Computed values

Crystal; Case; Theory; Remark; Result
ligand exchange between [Sn(OH)₆]²⁻ and C₂H₄O₂ in water (yielding [Sn(C₂H₃O₂)(OH)₅]²⁻ + H₂O); ligand, in any protonation state: acetate; LC-ωPBE-D3(BJ)/SMD//B3LYP-D4 with no outer waters; not checked against measurements, and ωB97M-V/SMD's mean absolute error on binding constants is 8.1 log units; log_10 K (25 °C) 5.5
aqueous conversion of [WO₂(OH)₂(H₂O)₂] and C₂H₆O₂ into [WO₂(C₂H₅O₂)(OH)(H₂O)] with elimination of 2 H₂O; ligand, in any protonation state: ethylene glycol; LC-ωPBE-D3(BJ)/SMD//B3LYP-D4 with no outer waters; not checked against measurements, and ωB97M-V/SMD's mean absolute error on binding constants is 8.1 log units; log_10 K (25 °C) 3.8
aqueous-phase conversion of [MoO₃(OH)]⁻ to [MoO₃(C₂H₃O₂)]⁻ by C₂H₄O₂ with release of H₂O; ligand, in any protonation state: acetate; r2SCAN-D4/SMD//B3LYP-D4 with no outer waters; not checked against measurements, and ωB97M-V/SMD's mean absolute error on binding constants is 8.1 log units; log_10 K (25 °C) -1.9
aqueous equilibrium [Sb(OH)3] + HSO4⁻ + H2O + H⁺ ⇌ [Sb(SO4)(OH)(H2O)3]; ligand, in any protonation state: sulfate; PBE0-D3(BJ)/SMD//B3LYP-D4 with 12 explicit outer waters; not checked against measurements, and ωB97M-V/SMD's mean absolute error on binding constants is 1.8 log units; log_10 K (25 °C) -0.6
the aqueous equilibrium [MoO4]²⁻ + C6H6O2 ⇌ [MoO3(C6H4O2)]²⁻ + H2O; ligand, in any protonation state: catecholate; PBE0-D3(BJ)/SMD//B3LYP-D4 with no outer waters; not checked against measurements, and ωB97M-V/SMD's mean absolute error on binding constants is 8.1 log units; log_10 K (25 °C) 1.9
aqueous conversion of [Sn(OH)₄(H₂O)₂] and C₆H₈O₇ into [Sn(C₆H₆O₇)(OH)₂(H₂O)₂] with elimination of 2 H₂O; ligand, in any protonation state: citrate; PBE0-D3(BJ)/SMD//B3LYP-D4 with 12 explicit outer waters; not checked against measurements, and ωB97M-V/SMD's mean absolute error on binding constants is 1.8 log units; log_10 K (25 °C) 7.0
reaction [VO₂(H₂O)₄]⁺ + HF ⇌ [VOF(OH)(H₂O)₃]⁺ + H₂O in aqueous solution; -; LC-ωPBE-D3(BJ)/SMD//B3LYP-D4 with no outer waters; not checked against measurements, and ωB97M-V/SMD's mean absolute error on binding constants is 8.1 log units; log_10 K (25 °C) 4.8
aqueous-phase conversion of [Si(C₃H₂O₄)(OH)₃]⁻ to [Si(C₃H₂O₄)₂(OH)(H₂O)]⁻ by C₃H₄O₄ with release of H₂O; ligand, in any protonation state: malonate; r2SCAN-D4/SMD//B3LYP-D4 with 12 explicit outer waters; not checked against measurements, and ωB97M-V/SMD's mean absolute error on binding constants is 1.8 log units; log_10 K (25 °C) 1.2
the aqueous equilibrium [SiO2F2]²⁻ + HF + H2O ⇌ [SiF3(OH)3]²⁻; -; PBE0-D3(BJ)/SMD//B3LYP-D4 with no outer waters; not checked against measurements, and ωB97M-V/SMD's mean absolute error on binding constants is 8.1 log units; log_10 K (25 °C) 9.9
aqueous equilibrium [MoO3(OH)]⁻ + C3H4O4 ⇌ [MoO2(C3H2O4)(OH)(H2O)]⁻; ligand, in any protonation state: malonate; LC-ωPBE-D3(BJ)/SMD//B3LYP-D4 with no outer waters; not checked against measurements, and ωB97M-V/SMD's mean absolute error on binding constants is 8.1 log units; log_10 K (25 °C) 1.1
the aqueous equilibrium [VO2F(OH)]⁻ + HF ⇌ [VO2F2]⁻ + H2O; -; LC-ωPBE-D3(BJ)/SMD//B3LYP-D4 with no outer waters; not checked against measurements, and ωB97M-V/SMD's mean absolute error on binding constants is 8.1 log units; log_10 K (25 °C) 7.2
reaction [Ta(HPO₄)(OH)₃(H₂O)₂] + H₃PO₄ ⇌ [Ta(H₂PO₄)₂(OH)₃(H₂O)] + H₂O in aqueous solution; ligand, in any protonation state: phosphate; ωB97M-V/SMD//B3LYP-D4 with 12 explicit outer waters; not checked against measurements, and ωB97M-V/SMD's mean absolute error on binding constants is 1.8 log units; "log_10 K (25 °C) -1.2; ΔG°_rxn(25 °C) 6.6 kJ mol⁻¹"
aqueous-phase conversion of [AsO₂(HO₂)(OH)]⁻ to [AsO₂(HO₂)₂]⁻ by H₂O₂ with release of H₂O; ligand, in any protonation state: peroxide; LC-ωPBE-D3(BJ)/SMD//B3LYP-D4 with no outer waters; not checked against measurements, and ωB97M-V/SMD's mean absolute error on binding constants is 8.1 log units; log_10 K (25 °C) -4.0
the aqueous equilibrium [Sn(OH)6]²⁻ + Cl⁻ + H⁺ ⇌ [SnCl(OH)5]²⁻ + H2O; -; LC-ωPBE-D3(BJ)/SMD//B3LYP-D4 with no outer waters and a literature proton hydration energy; not checked against measurements, and ωB97M-V/SMD's mean absolute error on binding constants is 8.1 log units; log_10 K (25 °C) 15.9
[TiO(H₂O)₅]²⁺ + C₂H₄O₂ ⇌ [TiO(C₂H₄O₂)(H₂O)₄]²⁺ + H₂O in water; ligand, in any protonation state: acetate; PBE0-D3(BJ)/SMD//B3LYP-D4 with 12 explicit outer waters; not checked against measurements, and ωB97M-V/SMD's mean absolute error on binding constants is 1.8 log units; log_10 K (25 °C) -0.8
the aqueous equilibrium [Ti(OH)4(H2O)2] + C7H5NO4 ⇌ [TiO(C7H3NO4)(H2O)3] + 2 H2O; ligand, in any protonation state: dipicolinate; PBE0-D3(BJ)/SMD//B3LYP-D4 with no outer waters; not checked against measurements, and ωB97M-V/SMD's mean absolute error on binding constants is 8.1 log units; log_10 K (25 °C) 14.9
aqueous-phase conversion of [Sb(HO₂)₂(OH)₄]⁻ to [Sb(HO₂)₃(OH)₃]⁻ by H₂O₂ with release of H₂O; ligand, in any protonation state: peroxide; r2SCAN-D4/SMD//B3LYP-D4 with no outer waters; not checked against measurements, and ωB97M-V/SMD's mean absolute error on binding constants is 8.1 log units; log_10 K (25 °C) -1.0
aqueous conversion of [Ti(OH)₄(H₂O)₂] and NH₃ into [Ti(NH₃)(OH)₄] with elimination of 2 H₂O; -; r2SCAN-D4/SMD//B3LYP-D4 with no outer waters; not checked against measurements, and ωB97M-V/SMD's mean absolute error on binding constants is 8.1 log units; log_10 K (25 °C) 4.5
the aqueous equilibrium [VO(O2)(H2O)4]⁺ + H2O2 ⇌ [VO(H2O2)(O2)(H2O)3]⁺ + H2O; ligand, in any protonation state: peroxide; PBE0-D3(BJ)/SMD//B3LYP-D4 with 12 explicit outer waters; not checked against measurements, and ωB97M-V/SMD's mean absolute error on binding constants is 1.8 log units; log_10 K (25 °C) 0.1
aqueous conversion of [Sn(OH)₄(H₂O)₂] and C₆H₆O₂ into [Sn(C₆H₄O₂)(OH)₂(H₂O)₂] with elimination of 2 H₂O; ligand, in any protonation state: catecholate; LC-ωPBE-D3(BJ)/SMD//B3LYP-D4 with no outer waters; not checked against measurements, and ωB97M-V/SMD's mean absolute error on binding constants is 8.1 log units; log_10 K (25 °C) 5.5
aqueous equilibrium [AsO2(OH)2]⁻ + C2H5NO2 + H2O ⇌ [As(C2H4NO2)(OH)5]⁻; ligand, in any protonation state: glycinate; DLPNO-CCSD(T)/CBS//B3LYP-D4 plus ωB97M-V/SMD solvation with no outer waters; not checked against measurements, and ωB97M-V/SMD's mean absolute error on binding constants is 8.1 log units; log_10 K (25 °C) -14.5
aqueous equilibrium [WO3(OH)]⁻ + HF + H2O ⇌ [WO2F(OH)2(H2O)]⁻; -; PBE0-D3(BJ)/SMD//B3LYP-D4 with no outer waters; not checked against measurements, and ωB97M-V/SMD's mean absolute error on binding constants is 8.1 log units; log_10 K (25 °C) 3.5
reaction [RuO(OH)₄] + HF ⇌ [RuO₂F(OH)(H₂O)] + H₂O in aqueous solution; -; r2SCAN-D4/SMD//B3LYP-D4 with 12 explicit outer waters; "not checked against measurements, and ωB97M-V/SMD's mean absolute error on binding constants is 1.8 log units; a structure keeps a stray imaginary mode"; log_10 K (25 °C) -0.3
aqueous ligand substitution [AsCl₂(OH)] + H⁺ + Cl⁻ → [AsCl₃] + H₂O; -; LC-ωPBE-D3(BJ)/SMD//B3LYP-D4 with no outer waters and a literature proton hydration energy; not checked against measurements, and ωB97M-V/SMD's mean absolute error on binding constants is 8.1 log units; log_10 K (25 °C) 2.3